Simulation summary

GGA-PBEsol predicts that L12 CuAu3 has a λ⟨ω²⟩ of 24 meV² and a logarithmic average phonon frequency ω_log of 8.9 meV.
r2SCAN+rVV10 gives KCu8Se8 (Cmmm, no. 65) a theoretical density of 5.50 g/cm3, a cohesive energy Ec of 3.54 eV/atom and a D(EF) of 0.608 per eV per atom.
r²SCAN predicts that DyCuIn2Te3 (R3m) (remark: 4f moments left out) has a net spin moment of 0.00 Bohr magnetons per atom.
r²SCAN predicts that AlCr3N4 (Pm-3m, no. 221) has a ΔEf of -0.99 eV/atom.
HSE06 predicts that Tl2VO2F3 (Cm, no. 8) has a calculated smallest valence-to-conduction band separation at the same k-point of 3.90 eV.
r2SCAN with spin-orbit coupling predicts that Li2Hg2GeTe5 (C2, no. 5) has a r2SCAN spin splitting at the conduction band minimum of 4 meV, a Rashba coupling strength αR at the bottom of the conduction band in r2SCAN of 0.32 eV Å, a r²SCAN single-axis weight of the spin polarisation at the bottom of the conduction band of 61 %, an overall single-axis fraction of the CBM spin texture (r2SCAN) of 61 % and a r2SCAN VBM valley splitting of 0.000 meV.
r²SCAN predicts that TiRh2 (Pnma, no. 62) (wavelength: 633, thickness: 10) has a chroma of 3, a solar absorptance of a flat surface of 40 %, a T_vis (daylight, 10 nm thick film) of 14 %, a spectral width of the hyperbolic region of 0.00 eV and a reflectance contrast between polarisations at 633 nm of 3 points.
HSE06, of the electrons alone, at long wavelengths gives CaB2O4(I) a birefringence magnitude of 0.128 and an optical index n of 1.616.
PBEsol against the same structure gives MgTeO4 (Cmmm, no. 65) (compare: structure) an E − E_ref (PBEsol, ref: lower-energy structure in the trial report) of 21 meV per atom.
r²SCAN predicts that PbSnS2 (Pmc2_1, no. 26) has a clamped-ion dielectric permittivity ε(∞) of 10.93, a lowest optical phonon frequency ω_opt(Γ) of 28 1/cm and a maximum zone-center phonon frequency with LO-TO splitting of 294 1/cm.
r2SCAN+rVV10 gives PbGeS3 (Cc, no. 9) a theoretical density of 4.81 g/cm3, a decomposition energy (negative if stable) of 50 meV per atom and a cohesive energy Ec of 3.77 eV/atom. As measured, PbGeS3 (monoclinic, P21/c) has a density of 5.05 g/cm³.
HSE06 predicts that NaRaCoH6 (F-43m, no. 216) has a calculated smallest valence-to-conduction band separation at the same k-point of 4.41 eV.